{"compound": "CeN", "space_group": "Fm-3m, no. 225", "system": "neutral missing Ce atom (v_Ce), 32-atom supercell", "method": "HSE06", "remark": "doubtful: the cells may be in different spin or electronic states, so their differences needn't come from the stated change", "net spin moment of the cell [μB]": 11.9}
{"compound": "Cu4Pt", "space_group": "I4/m, no. 87", "method": "r2SCAN", "density of states within about 0.2 eV of the Fermi level [states/eV per atom]": 0.312}
{"compound": "Sc2O2ClBr", "system": "Te at the Br position (Te_Br) in a sheet, 1/4 substitution", "method": "HSE06", "calculated widest gap near the Fermi level [eV]": 1.814, "calculated gap between filled and empty levels [eV]": 1.148, "net spin moment of the cell [μB]": 1, "largest spin moment on one atom [μB]": 0.593}
{"compound": "PtErSb", "space_group": "F-43m, no. 216", "method": "r2SCAN", "density of states within about 0.2 eV of the Fermi level [states/eV per atom]": 2.259, "mean Fermi velocity [10⁵ m/s]": 0.302, "spin polarisation near the Fermi level [%]": -97.59, "largest spin moment on one atom [μB]": 2.874}
{"compound": "Zn2Cd2KAs3", "space_group": "R-3m, no. 166", "system": "(11-20) facet, 6.3-Å-thick slab", "method": "HSE06", "calculated smallest direct gap [eV]": 1.140}
{"compound": "ordered BaS0.25Se0.75", "space_group": "R-3m, no. 166", "system": "(11-20) facet, 9.2-Å-thick slab", "method": "HSE06", "calculated band gap [eV]": 2.85}
{"compound": "Co4RhNb", "space_group": "F-43m, no. 216", "system": "Fe at the Co position (Fe_Co), 1/16 substitution", "method": "PBEsol", "density of states within about 0.4 eV of the Fermi level [states/eV per atom]": 1.281, "spin polarisation near the Fermi level [%]": -49.51, "net spin moment of the cell [μB]": 23.26, "largest spin moment on one atom [μB]": 2.261}
{"compound": "HfSnSe4", "space_group": "P-1", "method": "r²SCAN+D3(BJ)", "bulk modulus [GPa]": 32}
{"compound": "Ta2Ba3NaO9", "space_group": "P-3m1, no. 164", "system": "neutral missing Ta atom (v_Ta), 45 atoms per supercell, pure elements as reference", "method": "r2SCAN", "defect formation energy [eV]": 16.59}
{"compound": "SnPbSr2O6", "space_group": "P2_1/c, no. 14", "method": "r2SCAN", "volume [Å³ per atom]": 14.0}
{"compound": "InCuAgSc", "space_group": "F-43m, no. 216", "system": "(1 1 0) facet, 11.5-Å-thick slab", "method": "r²SCAN+D3(BJ)", "surface energy [J/m²]": 1.60}
{"compound": "Al4PdSi", "space_group": "I4_1/amd, no. 141", "system": "neutral missing Si atom (v_Si), 48 atoms per supercell, pure elements as reference", "method": "BEEF-vdW", "remark": "doubtful: it includes the strain energy of another functional's geometry", "defect formation energy [eV]": 0.70}
{"compound": "TaCs2Br2Cl2I2", "space_group": "Fmmm, no. 69", "method": "r2SCAN", "volume [Å³ per atom]": 37.6}
{"compound": "Ti3HfC2N2", "space_group": "R-3m, no. 166", "method": "r²SCAN+D3(BJ)", "density of states within about 0.4 eV of the Fermi level [states/eV per atom]": 0.311}
{"compound": "Zn2Rh2MgLi", "space_group": "P1, no. 1", "method": "HSE06", "density of states within about 0.4 eV of the Fermi level [states/eV per atom]": 0.275}
{"compound": "AlAu3Ba4", "space_group": "Pmm2, no. 25", "system": "neutral interstitial O atom (O_i), 32-atom supercell", "method": "HSEsol", "density of states within about 0.4 eV of the Fermi level [states/eV per atom]": 0.605}